We ran DFT (r2SCAN) on Be-substituted GaAs (F-43m, Ga-site dopant fraction 6.25%, dopant concentration 1.4×10²¹ cm⁻³) (neutral dopants in a periodic supercell, undoped r2SCAN lattice parameters) (remark: not checked against measurements) and found that its theoretical change in the band gap from the dopants' lattice strain alone is 0.140 eV. When Si (Fd-3m) doped with 0.463 at.% substitutional Ge (2.3×10²⁰ cm⁻³) (neutral dopants in a periodic supercell, undoped r2SCAN lattice parameters) is calculated with DFT (r2SCAN) (remark: not checked against measurements; the relaxation didn't fully converge), the theoretical change in the band gap from the dopants' lattice strain alone is 0.001 eV. We ran DFT (r2SCAN) on Si (Fd-3m) substitutionally doped with 1.5×10²¹ cm⁻³ Al (3.12 at.%) (neutral dopants in a periodic supercell, undoped r2SCAN lattice parameters) (remark: not checked against measurements) and found that its theoretical change in the band gap from the dopants' lattice strain alone is 0.014 eV. We ran DFT (r2SCAN) on Si (Fd-3m) doped with 1.85 at.% substitutional C (9.2×10²⁰ cm⁻³) (neutral dopants in a periodic supercell, undoped r2SCAN lattice parameters) (remark: not checked against measurements) and found that its theoretical change in the band gap from the dopants' lattice strain alone is -0.036 eV. We ran DFT (r2SCAN) on Si (Fd-3m) doped with 1.56 at.% substitutional Tl (7.7×10²⁰ cm⁻³) (neutral dopants in a periodic supercell, undoped r2SCAN lattice parameters) (remark: not checked against measurements) and found that its theoretical change in the band gap from the dopants' lattice strain alone is 0.016 eV. We ran DFT (r2SCAN) on Ga-site-doped GaAs (F-43m) with 6.9×10²⁰ C atoms per cm³ (3.12% of that sublattice) (neutral dopants in a periodic supercell, undoped r2SCAN lattice parameters) (remark: not checked against measurements) and found that its theoretical change in the band gap from the dopants' lattice strain alone is 0.101 eV. When Si (Fd-3m) doped with 1.85 at.% substitutional N (9.2×10²⁰ cm⁻³) (r2SCAN cell size and shape kept as before doping, periodically spaced neutral dopants, local point group 3m) is calculated with DFT (r2SCAN) (remark: not checked against measurements; another form is close in energy, and other methods may prefer it), the theoretical change in the band gap from the dopants' lattice strain alone is -0.026 eV. We ran DFT (r2SCAN) on GaAs (F-43m) with S on 6.25% of the As sites (1.4×10²¹ cm⁻³) (periodic array of neutral dopants, at the undoped r2SCAN lattice) (remark: not checked against measurements; rough, as the carriers share unlike valleys) and found that its theoretical change in the band gap from the dopants' lattice strain alone is -0.045 eV.